[HSE] MgIn2 (R32): calculated band-gap energy = 0.00 eV
[HSE] Pb4S2SeTe (I-4m2), at 1.5 GPa: relative volume variation = -2.770 %
[HSE06+BSE] Sn2ZrF8 (C2/m), -2.4% biaxial strain in the (001) plane: binding energy of the lowest zero-momentum exciton = 0.930 eV, lowest bright exciton energy = 4.143 eV, refractive index n at 589 nm with electron-hole interaction = 1.901
[HSE] Pb2MgS2Se (P-3m1): me* = 0.27 m0
[r²SCAN+rVV10] ZrW2SSe5 (P3m1) (remark: without LO-TO splitting): highest optical phonon frequency at Γ = 366 cm^-1
[r²SCAN] Ta3Nb5Pt2 (Amm2), +2.4% shear strain between [010] and [100]: DOS near EF (about ±0.2 eV) = 1.034 states/eV per atom, E_strained − E_unstrained = 1.689 meV per atom, shear stress σs = 1.366 GPa
[SevenNet-0 (machine-learned potential)] HfNbN2 (P-3m1): formation energy = -1.40 eV/atom
[MACE-MPA-0+D3(BJ) (machine-learned potential)] MgCd3O4 (P-43m), -0.75% uniaxial strain along [110] (remark: without LO-TO splitting): highest optical phonon frequency at Γ = 498 cm^-1
[r²SCAN] Zn2Mn2S3Te (Pm): calculated smallest direct gap = 0.777 eV
[DFT-LDA] ZnSnP2 (P-4m2), +0.8% biaxial strain in the (001) plane: calculated smallest direct gap = 0.443 eV; vs measured: unstrained ZnSnP2 (chalcopyrite, I-42d): band gap 1.45 eV
[vdW-DF3-opt2] HfNbO4 (I-4m2), at 16 GPa: average volume per atom = 12.0 Å³/atom
[r²SCAN] WFe2ScN (P4/mmm): net spin moment = 0.00 μB per atom
[r²SCAN] InAl3P2Sb2 (Amm2): direction-averaged hole mass mh (harmonic mean) = 0.207 m0, maximum zone-centre vibrational frequency of the computational cell = 373.1 cm^-1
[HSE03+SOC] Rb4SSe (P4/mmm), -0.5% biaxial strain in the (001) plane: calculated smallest direct gap = 2.513 eV, E_strained − E_unstrained = 0.203 meV per atom, mean biaxial stress (tension positive) = -0.157 GPa
[GGA-PBEsol] KAlSeS (C2): average volume per atom = 31.5 Å³/atom
[PBEsol+DMFT] TaTiSi2P2 (P4mm): calculated band-gap energy = 0.00 eV